Calculated properties

Task: estimate the r²SCAN result for Cr at the Ru/TiN coincidence phase boundary, (0001) plane of Ru against the Ti-terminated (111) plane of TiN (one solute atom per 1.01 nm², matched at 16:13 surface cells, rotated by 13.9°, TiN strained by 0.3% and 0.3%) (remark: not checked against measurements; an idealized interface, with no sites tried inside the TiN).
Answer: segregation energy from a substitutional site in bulk Ru (negative if bound) (most stable site) -0.09 eV

Task: estimate the r²SCAN result for Zn at the coincidence interface of Ru(0001) with N-terminated wurtzite AlN(000-1) (one solute atom per 0.76 nm², matched at 4:3 surface cells, rotated by 30°, AlN strained by 0.5% and 0.5%) (remark: not checked against measurements; an idealized interface, with no sites tried inside the AlN).
Answer: segregation energy from a substitutional site in bulk Ru (negative if bound) (most stable site) -0.82 eV

Q: What does r²SCAN give for Cr at the (21-31) twin boundary in hcp Ru (substituting for Ru 1.3 Å from the boundary plane, one solute atom per 0.93 nm²) (remark: this method missed its lab check)?
A: The segregation energy from a substitutional site in bulk Ru (negative if bound) is -0.30 eV.

Q: What does r²SCAN give for S at the coincidence interface of Ru(0001) with N-terminated WC-type TaN(0001) (one solute atom per 1.01 nm², matched at 16:13 surface cells, rotated by 13.9°, TaN strained by 2.2% and 2.2%) (remark: not checked against measurements; an idealized interface, with no sites tried inside the TaN)?
A: The segregation energy from a substitutional site in bulk Ru (negative if bound) (most stable site) is -1.98 eV.

Q: What does GGA-PBEsol give for Zr at the coincidence interface of Ru(0001) with bcc Ta(110) (one solute atom per 0.76 nm², matched at 6:5 surface cells, rotated by 19.5°, Ta strained by 0.2% and -1.8%) (remark: not checked against measurements; an idealized interface, with no sites tried inside the Ta)?
A: The segregation energy from a substitutional site in bulk Ru (negative if bound) (most stable site) is -0.30 eV.